Formula & Symmetry & Functional & Result \\
\hline
orthorhombic Pt$_{2}$NiGe & Fmmm & r²SCAN & quadrupole coupling size (Ge) 20.4 MHz; highest NQR line (Ge) 3.15 MHz \\
monoclinic C$_{14}$H$_{14}$I$_{2}$N$_{2}$O$_{2}$Pt & P2$_{1}$/c & r2SCAN+rVV10 & quadrupole coupling size (O) 11.4 MHz; highest NQR line (O) 3.35 MHz; field gradient Vzz (I) 61.3 ×10²¹ V/m²; field gradient's asymmetry (I) 0.08; quadrupole coupling size (I) 1020 MHz; highest NQR line (I) 306 MHz \\
CaCo2Mn4O12 & C2 & r2SCAN+U+rVV10 & quadrupole coupling size (Co) 27.5 MHz; highest NQR line (Co) 5.65 MHz \\
monoclinic In$_{2}$TiCl$_{5}$ & Cm & r2SCAN+U+rVV10 & quadrupole coupling size (Ti) 31.1 MHz; highest NQR line (Ti) 6.22 MHz \\
tetragonal La$_{2}$Ir$_{4}$GeSb$_{3}$ & P$\bar{4}$m2 & r²SCAN & quadrupole coupling size (Ge) 28.4 MHz; highest NQR line (Ge) 4.73 MHz \\
tetragonal HfTaMnFe & P4mm & r²SCAN & quadrupole coupling size (Ta) 267 MHz; highest NQR line (Ta) 57.2 MHz; field gradient Vzz (Mn) 1.20 ×10²¹ V/m²; field gradient's asymmetry (Mn) 0.00; quadrupole coupling size (Mn) 9.55 MHz; highest NQR line (Mn) 2.86 MHz \\
cubic Ra$_{2}$InRuO$_{6}$ & Fm$\bar{3}$m & r²SCAN & quadrupole coupling size (O) 6.52 MHz; highest NQR line (O) 1.96 MHz \\
trigonal BaCa$_{2}$Se$_{3}$ & P$\bar{3}$m1 & r2SCAN+rVV10 & quadrupole coupling size (Ca) 0.404 MHz; highest NQR line (Ca) 0.087 MHz \\